Simulation summary

According to r2SCAN+D4, Ge2TeO6(10-10) surface [P31m] has a surface energy γ of 1.23 J/m^2. According to r2SCAN+rVV10, BaB2S [P4/nmm] has a bulk modulus of 69 GPa. At the r2SCAN level, GdAg24InAl6F48 [P1] shows a mass density of 6.16 g cm⁻³, an energy above the convex hull of competing phases of 13 meV atom⁻¹ and an E_coh per atom of 3.96 eV atom⁻¹. At the DD-r2SCANH with spin-orbit coupling level, BaLuHO2 [P212121] shows a difference between the lowest direct and fundamental band gaps (E_dir − Eg) in DD-r2SCANH of 0.00 eV. According to r2SCAN, hydrogen in an interstitial position (H_{i}) in AuGaAl [F-43m] has an interstitial hydrogen binding energy of -1.02 eV, a change in cell volume induced by one extra hydrogen atom of 6.1 Å³ and a Δμ_tot of the cell upon incorporation of a single H atom of 0.00 μB. According to r2SCAN+rVV10, In2Ga8As9P [P1] has an enthalpy of formation of -0.41 eV atom⁻¹. At the r2SCAN level, CuNbO3 [R3c] shows a mass density of 6.12 g cm⁻³, an energy above the convex hull of competing phases of 79 meV atom⁻¹ and an E_coh per atom of 5.87 eV atom⁻¹. At the HSE06 level, KMg3SbTe2 [P6_3/mmc] shows a theoretical Eg^dir of 1.88 eV. At the r2SCAN+rVV10 level, In4TiO4 [I-4] shows an enthalpy of formation of -1.60 eV atom⁻¹. At the GW (G0W0 from r2SCAN) level, MgGa2GeO6 [R3] (start: r²SCAN) shows a theoretical band gap Eg of 5.59 eV. According to r2SCAN+rVV10, AgHBrF [Cmc2_1] has an enthalpy of formation of -1.01 eV atom⁻¹. At the r2SCAN level, Sc2Zr2GeS8 [P2_1/c] shows a mass density of 3.34 g cm⁻³, an energy above the convex hull of competing phases of 56 meV atom⁻¹ and an E_coh per atom of 5.27 eV atom⁻¹.